Computed values

compound	space group	method	Ce–Cl nearest-neighbor distance [angstrom]	Ce–S nearest-neighbor distance [angstrom]
Ce2SCl4	#15	r²SCAN+U	2.84	2.84